DFT results

Within RPBE, interstitial C at the asymmetric 64° grain boundary (8 -9 1 12)/(3 2 -5 -18) in hcp Ru (site ranked 89 of 106 from the most stable by a learned potential, 0.8 solute atoms per nm²) (remark: not checked against measurements) is found to have an impurity segregation energy from the most stable site in the ruthenium bulk (negative if the impurity is bound) of 0.37 eV. Within r²SCAN, a Ga atom (bonded to 4 O; 3.97 Å from the defect) at interstitial H (charge -1; as H on metal; nearest metals Zn at 1.6 Å, Zn at 1.7 Å, Ga at 2.5 Å, Ga at 2.8 Å and In at 3.5 Å) in amorphous InGaZnO4 (remark: such values missed their lab check; a learned potential made the glass; usually not the lowest form at this charge; includes a lasting rearrangement of the glass) is found to have a nuclear quadrupole coupling constant C_Q of ⁷¹Ga of 14.2 MHz and an electric field gradient asymmetry parameter of 0.18. Within r²SCAN, a missing nitrogen atom (v(N)) in β-silicon nitride (3-fold Si-coordinated N site, mean distance 1.74 Å, total magnetic moment 0 μB for q = -1 and 1 μB for q = -2, metastable configuration for q = -2) (remark: such values missed their lab check) is found to have a Franck–Condon energy E_FC in final charge state -1, from the ground-state geometry of initial charge state -2 of 0.85 eV, a Huang–Rhys factor on the q = -1 potential energy surface, starting from the q = -2 structure of 13, a 1D effective phonon energy ħΩ, charge -1, -1/-2 CCD of 59 meV, a Franck–Condon energy E_FC in final charge state -2, from the ground-state geometry of initial charge state -1 of 0.77 eV, a Huang–Rhys factor on the q = -2 potential energy surface, starting from the q = -1 structure of 12 and a 1D effective phonon energy ħΩ, charge -2, -1/-2 CCD of 57 meV. Mo on Si's site in 4H-SiC (P63mc) (on the quasi-cubic site of Si, net spin 1 μB at charge +1 and 2 μB at charge 0) was studied in HSE (remark: from an extrapolated curve; such barriers missed their lab check, and real ones can be far lower), where its classical barrier for hole capture at charge state 0 (configuration-coordinate diagram) equals 0.55 eV. Within one-shot HSE06 on r2SCAN+rVV10 orbitals and geometries, a freestanding (111)-oriented monoclinic HfO₂ (P21/c) thin film with a thickness of 8 cation layers (49 Å² surface cell, 4 H₂O added to each of the top and bottom faces) (remark: not checked against measurements) is found to have an excess energy over the bulk monoclinic (P21/c) polymorph and free H₂O molecules at 0 K of -12.5 meV per cation. Molybdenum substituting for magnesium (Mo(Mg)) in rutile magnesium fluoride was studied in r2SCAN with HSE06 band edges (remark: a charge may not be stable; a further charge may be stable), where its lowest value of q among the stable charge states equals -2 e. A Zn atom (neighbours O at 1.93, 1.97 and 2.01 Å; H at 1.62 Å; nearest metal Zn at 3.00 Å; 1.62 Å from the defect) at interstitial H (charge -1; as H on metal; nearest metals Zn at 1.6 Å, In at 2.1 Å, Zn at 2.5 Å, Ga at 2.5 Å and Zn at 3.2 Å) in amorphous oxide with a metal composition of In:Ga:Zn = 2:1:2 was studied in HSE06 ΔSCF on r2SCAN geometries (remark: not checked against measurements; a learned potential made the glass; usually not the lowest form at this charge; includes a lasting rearrangement of the glass; without the cell's charged background, about 0.2 eV higher per unit of positive charge), where its zinc 2p core-level binding energy minus its mean value in the film without defects equals -0.35 eV. The reaction I(g) → I(surface) on RuAl(110) slab, initially bare, with I surface coverage of 8.0 atoms per square nanometre (1.00 nm² supercell) was studied in RPBE//r2SCAN+rVV10 (remark: r2SCAN+rVV10 missed its lab check; r2SCAN+rVV10's magnetism here may be an artefact), where its coverage-averaged reaction energy, 0 → this coverage equals -1.99 eV. Within LAK on r2SCAN geometries, a Ga atom (neighbours O at 1.83, 1.84, 1.86 and 1.88 Å; nearest metal In at 2.99 Å; 5.71 Å from the defect) at interstitial H (charge 0; as a hydroxyl; nearest metals Ga at 2.4 Å, Ga at 2.6 Å, In at 2.7 Å, In at 2.8 Å and Ga at 2.8 Å) in In-Ga-O in the amorphous phase (In:Ga at. ratio 1:1) (remark: not checked against measurements; a learned potential made the glass; the isotropic part lacks core polarization; this form is never the stable one in HSE06) is found to have a Fermi contact term of the ⁶⁹Ga nucleus of 45.2 MHz, a principal ⁶⁹Ga hyperfine coupling constant of smallest magnitude of 42.6 MHz, a principal ⁶⁹Ga hyperfine coupling constant of intermediate magnitude of 42.9 MHz and a ⁶⁹Ga hyperfine coupling A_zz (largest-magnitude principal value) of 50.3 MHz. An In atom (neighbours O at 2.01, 2.07, 2.11 and 2.14 Å; nearest metal In at 3.14 Å; 2.53 Å from the defect) at an O vacancy (charge +1; the missing O was bonded to 3 In and 1 Zn; nearest metals In at 2.1 Å, In at 2.5 Å, Zn at 2.6 Å, In at 2.9 Å and Zn at 3.4 Å) in In-Zn-O in the amorphous phase (In:Zn at. ratio 1:1) was studied in HSE06 on r2SCAN geometries (remark: not checked against measurements; a learned potential made the glass; it may ionize in a larger cell; this method's Ga and In couplings were 30 to 70% too small in two measured radicals; the isotropic part lacks core polarization; this form is never the stable one in HSE06), where its isotropic hyperfine interaction with the indium-115 nucleus equals 267 MHz, its principal value of A(¹¹⁵In) with the smallest magnitude equals 250 MHz, its principal value of A(¹¹⁵In) with the second-largest magnitude equals 254 MHz and its largest-magnitude principal value of the ¹¹⁵In hyperfine tensor equals 297 MHz. one copper atom incorporated on the scandium sublattice in the outermost plane of the scandium-terminated (010) face of ScSi (axes c < a < b) was studied in BEEF-vdW on rescaled rev-vdW-DF2 geometries (remark: the same calculation in rev-vdW-DF2 missed its lab check on pure metals), where its energy to replace one scandium atom with copper using the elemental solids as reservoirs equals 1.75 eV. Within HSE06 ΔSCF, a Si atom (bonded to 4 C at 1.78 to 1.90 Å; bonded to the added C; 5.1 Å into the 4H-SiC from the interface) at interstitial C (charge 0; spin moment 2 μB; 6.4 Å into the 4H-SiC from the interface) in a stack of SiO₂ film on (112̄0)-oriented 4H-SiC (remark: atoms' shifts narrowly missed their lab check; one small model of the interface; the mean of any spin-split line; the frozen core made Si's shifts 12% too large in test molecules) is found to have a Si 2p binding energy shift with respect to the same atom without the defect of -0.36 eV. Within GGA-PBEsol, Ba-substituted perovskite SrTiO₃ (3 Ba on Sr sites per 4 formula units) (lowest arrangement found, (001) film at +2% biaxial strain, space group Pmm2, pseudocubic axes a ≤ b, single domain at 0 K and fixed strain) (remark: the same calculation in r2SCAN+rVV10 missed its lab check; for one orientation of the dopants; the cell is polar, so this may be a frozen ferroelectric's response; omits the quantum motion that keeps real SrTiO3 non-polar) is found to have a mean zero-frequency dielectric permittivity ε(0) of 65.1, a static relative permittivity along the film normal of 121, a zero-frequency relative permittivity along a of 37.4, a b-axis static k value of 37.4 and a static dielectric constant along c of 121. Within LC-ωPBE-D3(BJ)/SMD//B3LYP-D4, the H₃PO₄-assisted SiF₃-NHSiH₃ + H2O reaction (aqueous Si–N cleavage, silicon nitride cluster model) (explicit solvation by 3 further H2O, 1 mol dm⁻³ etchant, by an associative mechanism) (remark: this method missed its lab check; no saddle was found, so a constrained structure stands in for it) is found to have a ΔG_TS1 relative to the sum of the isolated reactants (Si–O bond making, T = 25 °C) of 27.5 kJ mol⁻¹ and a free energy of the sixth transition state (Si-N bond breaking) relative to the isolated reactants at 25 °C of 3.6 kJ mol⁻¹. decomposition of adsorbed CF₃C(O)₂CHC(O)CF(O)O to adsorbed CF₃C(O)₂CHCO and adsorbed OCFO on the Cu(111) surface was studied in rev-vdW-DF2 (remark: this method missed its lab check), where its forward activation barrier from the adsorbed reactant equals 0.54 eV. the surface reaction MoO(NH₂)(OH)(ads) → MoO(NH)(OH)(ads) + H(ads) on the Mo/N-terminated (001) plane of β-Mo₂N was studied in rev-vdW-DF2 (remark: this method puts whole depositions too far uphill), where its Δ_rE for separately adsorbed species equals 0.09 eV.